Relaxed structures from a DFT study of HF adsorbed on Al/Ir-terminated IrAl(110) precovered with 11.7 F per nm²

They can include metastable forms and reference structures, such as a clean host or a free molecule. Learned potentials proposed many of the starting structures, and made any amorphous part.

A slab (Al32F13HIr32), relaxed in rev-vdW-DF2 with the first 32 atoms held:
78
Lattice="10.4141 0 0 -3.4714 9.8185 0 0 0 22.5" pbc="T T F"
Ir 0.868 1.227 6
Al 3.471 1.227 6
Ir 6.075 1.227 6
Al 8.678 1.227 6
Al 0 3.682 6
Ir 2.603 3.682 6
Al 5.207 3.682 6
Ir 7.81 3.682 6
Ir -0.868 6.136 6
Al 1.736 6.136 6
Ir 4.339 6.136 6
Al 6.943 6.136 6
Al -1.736 8.591 6
Ir 0.868 8.591 6
Al 3.471 8.591 6
Ir 6.075 8.591 6
Al 0 0 8.126
Ir 2.603 0 8.126
Al 5.207 0 8.126
Ir 7.81 0 8.126
Ir -0.868 2.455 8.126
Al 1.736 2.455 8.126
Ir 4.339 2.455 8.126
Al 6.943 2.455 8.126
Al -1.736 4.909 8.126
Ir 0.868 4.909 8.126
Al 3.471 4.909 8.126
Ir 6.075 4.909 8.126
Ir -2.603 7.364 8.126
Al 0 7.364 8.126
Ir 2.603 7.364 8.126
Al 5.207 7.364 8.126
Ir 0.846 1.231 10.227
Al 3.465 1.219 10.187
Ir 6.067 1.213 10.157
Al 8.686 1.227 10.236
Ir 2.627 3.664 10.218
Ir 7.844 3.689 10.193
Ir -0.832 6.133 10.217
Al 1.751 6.136 10.23
Ir 4.37 6.122 10.215
Al 6.949 6.137 10.201
Al -1.725 8.606 10.248
Ir 0.862 8.569 10.218
Al 3.455 8.562 10.228
Ir 6.069 8.6 10.218
Al 0.005 3.695 10.266
Al 5.217 3.68 10.262
Ir 4.435 2.283 12.147
Ir 7.599 0.004 12.187
Ir 2.699 0.055 12.161
Ir 9.532 2.486 12.183
Ir 1.046 4.777 12.209
Ir 6.288 4.874 12.185
Ir -2.515 7.212 12.169
Ir 2.784 7.291 12.246
Al 6.956 2.45 12.366
Al 0.062 7.347 12.545
Al 6.908 9.657 12.454
Al 3.602 4.87 12.597
F -0.047 1.048 13.749
F 6.111 8.391 13.766
F 2.414 1.57 13.862
Al 8.456 5.5 13.905
F 5.115 5.76 13.927
F 0.932 8.451 13.948
Al 1.725 3.167 14.017
Al 2.402 9.541 13.973
F 8.671 3.784 14.05
F -0.218 6.039 14.056
Al 4.587 7.481 14.098
F 3.35 3.987 14.246
F 5.319 1.029 14.863
F 3.475 8.531 15.116
F 7.621 6.034 15.342
F 0.89 3.372 15.436
H 6.392 6.672 15.68
F 5.51 7.156 15.828

A slab (Al32F13HIr32), relaxed in rev-vdW-DF2 with the first 32 atoms held:
78
Lattice="10.4141 0 0 -3.4714 9.8185 0 0 0 22.5" pbc="T T F"
Ir 0.868 1.227 6
Al 3.471 1.227 6
Ir 6.075 1.227 6
Al 8.678 1.227 6
Al 0 3.682 6
Ir 2.603 3.682 6
Al 5.207 3.682 6
Ir 7.81 3.682 6
Ir -0.868 6.136 6
Al 1.736 6.136 6
Ir 4.339 6.136 6
Al 6.943 6.136 6
Al -1.736 8.591 6
Ir 0.868 8.591 6
Al 3.471 8.591 6
Ir 6.075 8.591 6
Al 0 0 8.126
Ir 2.603 0 8.126
Al 5.207 0 8.126
Ir 7.81 0 8.126
Ir -0.868 2.455 8.126
Al 1.736 2.455 8.126
Ir 4.339 2.455 8.126
Al 6.943 2.455 8.126
Al -1.736 4.909 8.126
Ir 0.868 4.909 8.126
Al 3.471 4.909 8.126
Ir 6.075 4.909 8.126
Ir -2.603 7.364 8.126
Al 0 7.364 8.126
Ir 2.603 7.364 8.126
Al 5.207 7.364 8.126
Ir 0.883 1.2 10.23
Al 8.69 1.233 10.229
Ir 6.024 1.262 10.228
Al 0.008 3.668 10.174
Ir 2.611 3.675 10.19
Al 5.203 3.7 10.221
Ir 7.815 3.662 10.211
Ir -0.847 6.122 10.195
Al 1.739 6.13 10.214
Ir 4.345 6.136 10.196
Al 6.948 6.137 10.171
Al -1.733 8.579 10.223
Ir 0.842 8.623 10.243
Al 3.481 8.593 10.23
Ir 6.091 8.588 10.211
Al 3.438 1.26 10.335
Ir -0.753 2.491 12.142
Ir 0.957 4.778 12.106
Ir 6.178 4.979 12.132
Ir 7.862 7.176 12.149
Ir 7.733 0.069 12.177
Ir 2.607 7.348 12.18
Ir -0.876 9.699 12.217
Ir 4.26 2.635 12.252
Al 5.17 0.06 12.58
Al 7.062 2.58 12.588
Al -0.03 7.101 12.586
Al 6.729 9.68 12.559
Al 3.529 5.065 12.885
F 1.04 0.329 13.71
Al 4.597 7.76 13.654
F 5.919 2.403 13.92
F 0.878 2.865 13.903
F 8.342 3.56 13.851
Al 8.304 5.376 13.917
F 6.344 8.177 13.867
F 0.004 8.301 13.877
F -0.328 5.639 14.004
F 4.917 5.994 13.998
Al 2.596 2.696 14.14
F 2.9 4.455 14.542
F 1.986 9.744 14.471
H 2.782 9.155 14.813
F 3.83 8.391 15.104
F 2.993 1.756 15.443
F 7.633 5.746 15.386

A slab (Al32F13HIr32), relaxed in rev-vdW-DF2 with the first 32 atoms held:
78
Lattice="10.4141 0 0 -3.4714 9.8185 0 0 0 22.5" pbc="T T F"
Ir 0.868 1.227 6
Al 3.471 1.227 6
Ir 6.075 1.227 6
Al 8.678 1.227 6
Al 0 3.682 6
Ir 2.603 3.682 6
Al 5.207 3.682 6
Ir 7.81 3.682 6
Ir -0.868 6.136 6
Al 1.736 6.136 6
Ir 4.339 6.136 6
Al 6.943 6.136 6
Al -1.736 8.591 6
Ir 0.868 8.591 6
Al 3.471 8.591 6
Ir 6.075 8.591 6
Al 0 0 8.126
Ir 2.603 0 8.126
Al 5.207 0 8.126
Ir 7.81 0 8.126
Ir -0.868 2.455 8.126
Al 1.736 2.455 8.126
Ir 4.339 2.455 8.126
Al 6.943 2.455 8.126
Al -1.736 4.909 8.126
Ir 0.868 4.909 8.126
Al 3.471 4.909 8.126
Ir 6.075 4.909 8.126
Ir -2.603 7.364 8.126
Al 0 7.364 8.126
Ir 2.603 7.364 8.126
Al 5.207 7.364 8.126
Ir 0.857 1.21 10.209
Al 8.676 1.224 10.227
Ir 6.027 1.254 10.233
Al 0.003 3.667 10.179
Ir 2.598 3.678 10.191
Al 5.199 3.706 10.221
Ir 7.813 3.66 10.215
Ir -0.848 6.119 10.187
Al 1.741 6.117 10.211
Al 6.952 6.146 10.191
Ir 4.338 6.153 10.201
Al -1.721 8.592 10.245
Ir 0.875 8.602 10.227
Al 3.494 8.589 10.249
Ir 6.112 8.585 10.222
Al 3.425 1.238 10.317
Ir -0.756 2.462 12.139
Ir 0.911 4.79 12.102
Ir 6.168 4.978 12.136
Ir 7.758 0.061 12.191
Ir 4.241 2.601 12.232
Ir -2.483 7.151 12.199
Ir 2.676 7.269 12.184
Ir -0.78 9.669 12.246
Al -0.011 7.231 12.498
Al 5.192 0.043 12.585
Al 7.043 2.564 12.567
Al 6.759 9.628 12.582
Al 3.551 5.009 12.876
F 1.099 0.252 13.717
Al 4.616 7.708 13.688
F 0.855 2.739 13.826
F 8.235 3.479 13.823
F 5.875 2.364 13.882
Al 8.381 5.313 13.908
F 1.072 7.488 13.867
F 6.358 8.142 13.892
F -0.284 5.264 14.016
F 4.924 5.944 14.044
Al 2.573 2.628 14.101
F 2.836 4.402 14.49
F 1.992 9.746 14.479
H 2.771 9.142 14.825
F 3.844 8.386 15.109
F 2.966 1.73 15.435
F 7.677 5.706 15.359

A slab (Al32F13HIr32), relaxed in rev-vdW-DF2 with the first 32 atoms held:
78
Lattice="10.4141 0 0 -3.4714 9.8185 0 0 0 22.5" pbc="T T F"
Ir 0.868 1.227 6
Al 3.471 1.227 6
Ir 6.075 1.227 6
Al 8.678 1.227 6
Al 0 3.682 6
Ir 2.603 3.682 6
Al 5.207 3.682 6
Ir 7.81 3.682 6
Ir -0.868 6.136 6
Al 1.736 6.136 6
Ir 4.339 6.136 6
Al 6.943 6.136 6
Al -1.736 8.591 6
Ir 0.868 8.591 6
Al 3.471 8.591 6
Ir 6.075 8.591 6
Al 0 0 8.126
Ir 2.603 0 8.126
Al 5.207 0 8.126
Ir 7.81 0 8.126
Ir -0.868 2.455 8.126
Al 1.736 2.455 8.126
Ir 4.339 2.455 8.126
Al 6.943 2.455 8.126
Al -1.736 4.909 8.126
Ir 0.868 4.909 8.126
Al 3.471 4.909 8.126
Ir 6.075 4.909 8.126
Ir -2.603 7.364 8.126
Al 0 7.364 8.126
Ir 2.603 7.364 8.126
Al 5.207 7.364 8.126
Ir 0.863 1.231 10.195
Ir 6.053 1.211 10.165
Al 8.675 1.215 10.23
Al 0.003 3.682 10.165
Ir 2.598 3.702 10.197
Al 5.19 3.68 10.216
Ir 7.819 3.663 10.19
Ir -0.837 6.115 10.171
Al 1.746 6.128 10.211
Al 6.924 6.143 10.156
Ir 4.33 6.161 10.219
Ir 0.887 8.585 10.231
Al 3.429 1.219 10.312
Al -1.735 8.597 10.261
Al 3.506 8.593 10.323
Ir 6.117 8.623 10.31
Ir -0.798 2.517 12.075
Ir 0.862 4.821 12.104
Ir 6.14 4.973 12.134
Ir 7.639 0.232 12.232
Ir 4.355 2.469 12.238
Ir 7.923 7.027 12.177
Ir 2.665 7.242 12.239
Ir -0.771 9.636 12.269
Al 6.947 2.623 12.479
Al -0.002 7.241 12.498
Al 5.181 0.031 12.708
Al 3.549 4.859 12.825
Al 6.598 9.243 12.925
F 0.733 2.279 13.636
F -2.366 9.659 13.815
Al 2.476 2.343 13.912
F 7.937 3.335 13.949
Al 8.274 5.157 13.93
F 1.019 7.417 13.931
F 8.936 0.263 14.031
F -0.402 5.011 14.024
Al 4.315 7.318 14.026
F 6.044 7.737 13.953
F 2.386 4.183 14.146
F 4.525 5.604 14.419
F 1.948 9.773 14.638
H 2.631 9.097 15.008
F 3.613 8.194 15.339
F 2.838 1.689 15.394
F 7.618 5.697 15.359

A slab (Al32F12Ir32), relaxed in rev-vdW-DF2 with the first 32 atoms held:
76
Lattice="10.4141 0 0 -3.4714 9.8185 0 0 0 22.5" pbc="T T F"
Ir 0.868 1.227 6
Al 3.471 1.227 6
Ir 6.075 1.227 6
Al 8.678 1.227 6
Al 0 3.682 6
Ir 2.603 3.682 6
Al 5.207 3.682 6
Ir 7.81 3.682 6
Ir -0.868 6.136 6
Al 1.736 6.136 6
Ir 4.339 6.136 6
Al 6.943 6.136 6
Al -1.736 8.591 6
Ir 0.868 8.591 6
Al 3.471 8.591 6
Ir 6.075 8.591 6
Al 0 0 8.126
Ir 2.603 0 8.126
Al 5.207 0 8.126
Ir 7.81 0 8.126
Ir -0.868 2.455 8.126
Al 1.736 2.455 8.126
Ir 4.339 2.455 8.126
Al 6.943 2.455 8.126
Al -1.736 4.909 8.126
Ir 0.868 4.909 8.126
Al 3.471 4.909 8.126
Ir 6.075 4.909 8.126
Ir -2.603 7.364 8.126
Al 0 7.364 8.126
Ir 2.603 7.364 8.126
Al 5.207 7.364 8.126
Ir 0.834 1.223 10.221
Al 3.458 1.223 10.177
Ir 6.061 1.235 10.155
Al 8.677 1.23 10.245
Ir 2.626 3.658 10.208
Ir 7.829 3.689 10.212
Ir -0.832 6.127 10.219
Al 1.748 6.137 10.215
Ir 4.372 6.118 10.203
Al 6.955 6.137 10.232
Al -1.737 8.597 10.242
Ir 0.877 8.581 10.207
Al 3.461 8.592 10.223
Ir 6.075 8.594 10.22
Al 0.005 3.691 10.254
Al 5.22 3.681 10.308
Ir 2.711 0 12.132
Ir 4.377 2.232 12.175
Ir -0.853 2.495 12.172
Ir 1.086 4.756 12.184
Ir 6.275 4.924 12.247
Ir -2.455 7.211 12.199
Ir 2.795 7.27 12.174
Ir 4.2 9.784 12.223
Al 6.924 2.425 12.377
Al 3.648 4.877 12.548
Al 0.111 7.34 12.525
Al 6.859 9.714 12.515
F 0.334 1.191 13.664
Al 4.839 7.741 13.698
F 8.777 3.768 13.932
F 1.234 8.364 13.928
F 2.894 1.951 13.97
Al -1.822 5.506 13.97
F -0.05 6.025 13.969
F 6.501 8.464 13.952
Al 1.92 3.382 14.139
F 5.391 6.128 14.058
Al 2.66 9.476 14.161
F 3.389 4.446 14.342
F 3.8 8.315 15.084
F 5.599 0.831 15.208
F 7.984 5.988 15.434
F 0.965 3.472 15.485
